hexagonal MgNi$_2$Zn$_3$ (P6/mmm) (in the MgPd$_2$Zn$_3$ lattice) was studied in r2SCAN+rVV10, where its mean density of states in a window of roughly ±0.2 eV centred on E$_F$ equals 0.431 states/eV per atom and its maximum spin magnetic moment on a single atom equals 0.000 μ_B.
Within hybrid DFT (HSE06), cubic ZrMoW$_4$ (F$\bar{4}$3m) is found to have a mean density of states in a window of roughly ±0.2 eV centred on E$_F$ of 0.646 states/eV per atom.
Ca6Mg2O (Fm-3m) was studied in SOGGA, where its mean density of states in a window of roughly ±0.2 eV centred on E$_F$ equals 0.829 states/eV per atom.
Within SCAN, tetragonal ZrCoNiSi$_2$ (I$\bar{4}$m2) is found to have a mean density of states in a window of roughly ±0.2 eV centred on E$_F$ of 0.369 states/eV per atom, a spin polarization near E$_F$ of 10.54 % and a maximum spin magnetic moment on a single atom of 1.054 μ_B.
tetragonal Ca$_2$RuN$_2$ (I4/mmm) was studied in DFT (PBEsol) (remark: doubtful), where its mean density of states in a window of roughly ±0.2 eV centred on E$_F$ equals 0.492 states/eV per atom.
Within DFT (PBEsol), rhombohedral Cu$_3$Se$_2$ (R32) (in the Pd$_3$Se$_2$ lattice) is found to have a mean density of states in a window of roughly ±0.2 eV centred on E$_F$ of 0.982 states/eV per atom, an orientationally averaged unscreened plasma frequency of 2.514 eV, an in-plane Drude plasma frequency of 2.468 eV, a c-axis Drude plasma frequency of 2.602 eV, a mean ρ$_0$ × λ over crystal directions of 14.13 10⁻¹⁶ Ω m² and a ρλ perpendicular to the c-axis of 15.17 10⁻¹⁶ Ω m².
Within DFT-LDA, tetragonal LaLu$_2$Ga$_2$ (I4/mmm) is found to have a mean density of states in a window of roughly ±0.2 eV centred on E$_F$ of 0.725 states/eV per atom.
orthorhombic HfW$_2$N (Cmmm) was studied in HSE03, where its mean density of states in a window of roughly ±0.2 eV centred on E$_F$ equals 0.568 states/eV per atom and its Fermi-surface average of v$_F$ equals 3.834 10⁵ m/s.
Within DFT (PBEsol), ZrPtAl (P-62m) is found to have a mean density of states in a window of roughly ±0.2 eV centred on E$_F$ of 0.443 states/eV per atom.
orthorhombic Sn$_2$Pb$_3$Si$_3$ (Cmm2) (-0.5% (001) biaxial strain) was studied in hybrid DFT (HSE06), where its mean density of states in a window of roughly ±0.2 eV centred on E$_F$ equals 0.085 states/eV per atom, its strain energy E$_s$ equals 0.339 meV per atom and its average in-plane stress (tensile positive) equals -0.381 GPa.
monoclinic Ti$_2$TaW$_5$ (C2/m) (+4.5% (001) biaxial strain) was studied in r2SCAN+SOC, where its mean density of states in a window of roughly ±0.2 eV centred on E$_F$ equals 0.794 states/eV per atom, its strain energy E$_s$ equals 59.57 meV per atom and its average in-plane stress (tensile positive) equals 13.49 GPa.
Within PBEsol+SOC, hexagonal BaRh$_3$B$_2$ (P6/mmm) (-1% (0001) biaxial strain) is found to have a mean density of states in a window of roughly ±0.2 eV centred on E$_F$ of 0.346 states/eV per atom.
tetragonal TiPtCu$_2$ (P4/mmm) was studied in DFT (PBEsol), where its mean density of states in a window of roughly ±0.2 eV centred on E$_F$ equals 1.308 states/eV per atom, its Fermi-surface average of v$_F$ equals 2.322 10⁵ m/s, its Hill shear modulus equals 36.45 GPa, its E$_{VRH}$ equals 102.6 GPa, its elastic stiffness constant C$_{11}$ equals 224.3 GPa and its elastic stiffness constant C$_{12}$ equals 194.8 GPa.
monoclinic SiSe$_2$F$_5$ (C2/m) was studied in GAM, where its mean density of states in a window of roughly ±0.2 eV centred on E$_F$ equals 0.122 states/eV per atom.
Within DFT (PBEsol), hexagonal Nb$_4$B$_2$SnSb (P$\bar{6}$m2) (in the Nb$_4$B$_2$SnAs lattice) is found to have a mean density of states in a window of roughly ±0.2 eV centred on E$_F$ of 0.302 states/eV per atom.
Within LDA (VWN), TiRuRh2 (P4/mmm) is found to have a mean density of states in a window of roughly ±0.2 eV centred on E$_F$ of 1.085 states/eV per atom and a Fermi-surface average of v$_F$ of 3.916 10⁵ m/s.
Within vdW-DF-C09, monoclinic Sr$_2$Zn$_4$AlInSi$_2$ (C2) is found to have a mean density of states in a window of roughly ±0.2 eV centred on E$_F$ of 0.217 states/eV per atom.
Within DFT-LDA, tetragonal Ru$_2$Cu$_3$ (I4/mmm) is found to have a mean density of states in a window of roughly ±0.2 eV centred on E$_F$ of 0.982 states/eV per atom.
orthorhombic Pd$_5$Mg (Cmmm) was studied in DFT (r2SCAN), where its mean density of states in a window of roughly ±0.2 eV centred on E$_F$ equals 0.969 states/eV per atom.
Experiment gives Mn3Pt (Pm-3m) an ordered moment of 3 μB (cubic, for Mn, 77 K). L12 Mn3Pt (Pm-3m) was studied in r2SCAN+SOC, where its mean density of states in a window of roughly ±0.2 eV centred on E$_F$ equals 0.691 states/eV per atom, its maximum spin magnetic moment on a single atom equals 3.940 μ_B and its max. abs. orbital moment on a single atom equals 0.058 μ_B.
Within DFT (r2SCAN), cubic ScMnNi$_4$ (F$\bar{4}$3m) is found to have a mean density of states in a window of roughly ±0.2 eV centred on E$_F$ of 0.731 states/eV per atom, a spin polarization near E$_F$ of -64.86 % and a maximum spin magnetic moment on a single atom of 4.118 μ_B.
tetragonal In$_3$O$_4$I (P4/mmm) (in the Bi$_3$O$_4$I lattice) was studied in OFR2, where its mean density of states in a window of roughly ±0.2 eV centred on E$_F$ equals 0.115 states/eV per atom.
tetragonal ZrIn$_2$Al (I$\bar{4}$m2) was studied in r2SCAN-L, where its mean density of states in a window of roughly ±0.2 eV centred on E$_F$ equals 0.368 states/eV per atom and its Fermi-surface average of v$_F$ equals 6.016 10⁵ m/s.
hexagonal RuNi$_2$Cu (P$\bar{6}$m2) (-0.75% [1$\bar{1}$00] uniaxial strain) was studied in DFT-LDA, where its mean density of states in a window of roughly ±0.2 eV centred on E$_F$ equals 1.095 states/eV per atom and its Fermi-surface average of v$_F$ equals 3.162 10⁵ m/s.